[HSE06 on r2SCAN geometries] am-InGaZnO4, O atom (bonded to 1 In, 1 Ga and 1 Zn; 3.73 Å from the defect) at interstitial H (charge +1; as a hydroxyl; nearest metals Ga at 2.4 Å, Zn at 2.5 Å, Zn at 2.7 Å, Zn at 2.8 Å and Ga at 2.9 Å) (remark: such values missed their lab check; a learned potential made the glass; includes a lasting rearrangement of the glass): ¹⁷O QCC (C_Q) = 5.81 MHz
[HSE06 on r2SCAN geometries] non-crystalline In–Ga–Zn oxide with [In]:[Ga]:[Zn] = 3:2:1, O atom (bonded to 2 In, 1 Ga and 1 Zn; 3.85 Å from the defect) at an O vacancy holding two H (charge 0; as two H on metals; the missing O was bonded to 2 In, 1 Ga and 1 Zn; nearest metals Zn at 1.9 Å, Ga at 2.1 Å, In at 2.5 Å, In at 3.1 Å and In at 3.6 Å) (remark: such values missed their lab check; a learned potential made the glass): ¹⁷O QCC (C_Q) = -3.11 MHz
[LAK on r2SCAN geometries] non-crystalline In-Ga oxide of metal composition In:Ga = 3:1, O atom (bonded to 4 In; 3.67 Å from the defect) at an O vacancy holding one H (charge +1; as H on metal; the missing O was bonded to 3 In and 1 Ga; nearest metals In at 2.0 Å, In at 2.2 Å, In at 2.3 Å, Ga at 2.9 Å and In at 3.7 Å) (remark: such values missed their lab check; a learned potential made the glass; the sign means little, as η is near 1): ¹⁷O QCC (C_Q) = -1.52 MHz
[r2SCAN meta-GGA] non-crystalline In–Ga–Zn oxide with [In]:[Ga]:[Zn] = 4:2:3, O atom (bonded to 3 In and 1 Zn; 3.88 Å from the defect) at interstitial H (charge -1; as H on metal; nearest metals In at 1.8 Å, Zn at 2.3 Å, In at 2.8 Å, Zn at 3.0 Å and Zn at 3.1 Å) (remark: such values missed their lab check; a learned potential made the glass; usually not the lowest form at this charge): ¹⁷O QCC (C_Q) = -1.94 MHz, EFG asymmetry parameter η = 0.64
[LAK on r2SCAN geometries] amorphous In-Ga oxide (In:Ga = 1:1), O atom (bonded to 2 In and 2 Ga at 1.89 to 2.26 Å), defect-free, quenched sample 4 (remark: such values missed their lab check; a learned potential made the glass): ¹⁷O QCC (C_Q) = 2.00 MHz
[HSE06 on r2SCAN geometries] amorphous In2O3, O atom (of a hydroxyl; neighbours In at 2.16 Å (which has 5 O), In at 2.33 Å (5 O), In at 2.34 Å (6 O); H at 0.967 Å; 0.97 Å from the defect) at interstitial H (charge +1; as a hydroxyl; nearest metals In at 2.7 Å, In at 2.7 Å, In at 2.7 Å, In at 2.8 Å and In at 2.9 Å) (remark: such values missed their lab check; a learned potential made the glass): ¹⁷O QCC (C_Q) = -6.32 MHz, EFG asymmetry parameter η = 0.12
[r2SCAN meta-GGA] am-Ga2O3, O atom (bonded to 4 Ga at 1.92 to 2.24 Å), quenched structure 2, no defects (remark: such values missed their lab check; a learned potential made the glass): ¹⁷O QCC (C_Q) = -2.69 MHz, EFG asymmetry parameter η = 0.64
[HSE06 on r2SCAN geometries] non-crystalline In–Ga–Zn oxide with [In]:[Ga]:[Zn] = 1:1:2, O atom (bonded to 4 Zn; 3.04 Å from the defect) at an O vacancy holding one H (charge +1; as H on metal; the missing O was bonded to 2 In and 2 Zn; nearest metals Zn at 1.8 Å, In at 2.1 Å, In at 2.3 Å, Zn at 2.5 Å and In at 3.1 Å) (remark: such values missed their lab check; a learned potential made the glass): ¹⁷O QCC (C_Q) = -2.10 MHz
[r2SCAN meta-GGA] non-crystalline In–Ga–Zn oxide with [In]:[Ga]:[Zn] = 1:2:1, O atom (bonded to 1 In and 2 Ga; 3.25 Å from the defect) at an O vacancy holding two H (charge +2; as one H on metal and a hydroxyl; the missing O was bonded to 1 In, 2 Ga and 1 Zn; nearest metals Ga at 1.7 Å, Ga at 2.2 Å, In at 2.4 Å, Zn at 2.5 Å and Zn at 3.6 Å) (remark: such values missed their lab check; a learned potential made the glass): ¹⁷O QCC (C_Q) = 5.34 MHz, EFG asymmetry parameter η = 0.64
[LAK on r2SCAN geometries] non-crystalline Ga-Zn oxide of metal composition Ga:Zn = 2:1, O atom (bonded to 2 Ga and 1 Zn; 2.97 Å from the defect) at an O vacancy holding one H (charge +1; as H on metal; the missing O was bonded to 3 Ga; nearest metals Ga at 1.8 Å, Ga at 2.0 Å, Ga at 2.3 Å, Zn at 3.2 Å and Ga at 3.3 Å) (remark: such values missed their lab check; a learned potential made the glass): ¹⁷O QCC (C_Q) = 5.52 MHz
[HSE06 on r2SCAN geometries] amorphous In-Ga-Zn oxide (In:Ga:Zn = 3:1:2), O atom (bonded to 1 In, 1 Ga and 1 Zn; 3.77 Å from the defect) at an O vacancy holding two H (charge +2; as one H on metal and a hydroxyl; the missing O was bonded to 2 In and 1 Ga; nearest metals Ga at 1.8 Å, In at 2.2 Å, In at 2.4 Å, Ga at 3.4 Å and Zn at 3.5 Å) (remark: such values missed their lab check; a learned potential made the glass): ¹⁷O QCC (C_Q) = 4.81 MHz
[r2SCAN meta-GGA] amorphous In-Ga-Zn oxide (In:Ga:Zn = 2:3:1), O atom (bonded to 1 In, 1 Ga and 1 Zn; 3.34 Å from the defect) at interstitial H (charge -1; as a hydroxyl; nearest metals Ga at 2.5 Å, In at 2.5 Å, Ga at 2.6 Å, Ga at 3.0 Å and Ga at 3.0 Å) (remark: such values missed their lab check; a learned potential made the glass; it may ionize in a larger cell; metals trap two of the electrons, and in HSE06 such forms are almost never as stable as charge +1; the sign means little, as η is near 1): ¹⁷O QCC (C_Q) = 3.60 MHz, EFG asymmetry parameter η = 0.93
[r2SCAN with semicore states] non-crystalline In–Ga–Zn oxide with [In]:[Ga]:[Zn] = 1:3:2, O atom (bonded to 1 In and 2 Ga at 1.85 to 2.21 Å), quenched structure 2, no defects (remark: such values missed their lab check; a learned potential made the glass): ¹⁷O QCC (C_Q) = 5.38 MHz
[HSE06 on r2SCAN geometries] amorphous In-Ga-Zn oxide (In:Ga:Zn = 1:4:1), O atom (of a hydroxyl; neighbours Ga at 1.92 Å (which has 5 O), Ga at 2.04 Å (5 O), In at 2.55 Å (6 O); H at 0.991 Å; 0.99 Å from the defect) at interstitial H (charge -1; as a hydroxyl; nearest metals Ga at 2.4 Å, Ga at 2.5 Å, In at 2.6 Å, Ga at 2.7 Å and In at 2.9 Å) (remark: such values missed their lab check; a learned potential made the glass; metals trap two of the electrons, and in HSE06 such forms are almost never as stable as charge +1; includes a lasting rearrangement of the glass; the sign means little, as η is near 1): ¹⁷O QCC (C_Q) = 4.65 MHz, EFG asymmetry parameter η = 0.97
[HSE06 on r2SCAN geometries] non-crystalline In-Zn oxide of metal composition In:Zn = 1:2, O atom (bonded to 3 In and 1 Zn at 2.04 to 2.25 Å), quenched structure 1, no defects (remark: such values missed their lab check; a learned potential made the glass): ¹⁷O QCC (C_Q) = -2.78 MHz
[r2SCAN meta-GGA] non-crystalline In-Zn oxide of metal composition In:Zn = 2:1, O atom (neighbours Zn at 2.01 Å (which has 4 O), In at 2.11 Å (5 O), In at 2.20 Å (5 O), In at 2.32 Å (4 O); 3.29 Å from the defect) at an O vacancy (charge 0; the missing O was bonded to 3 In; nearest metals In at 1.4 Å, In at 2.1 Å, In at 2.4 Å, In at 3.3 Å and In at 3.3 Å) (remark: such values missed their lab check; a learned potential made the glass; the sign means little, as η is near 1): ¹⁷O QCC (C_Q) = 1.51 MHz, EFG asymmetry parameter η = 0.91